{"formula": "amorphous In-Ga-Zn-O (In:Ga:Zn = 1:2:1)", "case": "Ga atom (bonded to 4 O; 2.69 Å from the defect) at interstitial H (charge -1; as a hydroxyl; nearest metals Zn at 2.4 Å, Ga at 2.5 Å, Zn at 2.6 Å, Ga at 2.7 Å and Zn at 2.7 Å)", "xc": "LAK on r²SCAN geometries", "remark": "such values missed their lab check; a learned potential made the glass; it may ionize in a larger cell; metals trap two of the electrons, and in HSE06 such forms are almost never as stable as charge +1", "nuclear quadrupole coupling constant C_Q of ⁷¹Ga [MHz]": -14.7}
{"formula": "amorphous Ga₂O₃", "case": "Ga atom (bonded to 4 O; 3.40 Å from the defect) at interstitial H (charge +1; as a hydroxyl; nearest metals Ga at 2.5 Å, Ga at 2.6 Å, Ga at 2.9 Å, Ga at 3.0 Å and Ga at 3.3 Å)", "xc": "r2SCAN", "remark": "such values missed their lab check; a learned potential made the glass", "nuclear quadrupole coupling constant C_Q of ⁷¹Ga [MHz]": 18.4, "quadrupole asymmetry parameter η": 0.65}
{"formula": "a-InGaZnO₄ cooled at a rate of 270 × 10¹² K/s", "case": "Ga atom (bonded to 5 O at 1.87 to 2.01 Å), defect-free, melt-quenched sample 8", "xc": "LAK on r²SCAN geometries", "remark": "such values missed their lab check; a learned potential made the glass", "nuclear quadrupole coupling constant C_Q of ⁷¹Ga [MHz]": 13.6}
{"formula": "amorphous In-Ga-Zn-O (In:Ga:Zn = 1:1:2)", "case": "Ga atom (bonded to 4 O; 3.32 Å from the defect) at interstitial H (charge +1; as a hydroxyl; nearest metals Zn at 2.2 Å, Zn at 2.5 Å, Zn at 2.5 Å, In at 2.7 Å and Zn at 3.1 Å)", "xc": "r2SCAN", "remark": "such values missed their lab check; a learned potential made the glass", "nuclear quadrupole coupling constant C_Q of ⁷¹Ga [MHz]": -6.5, "quadrupole asymmetry parameter η": 0.58}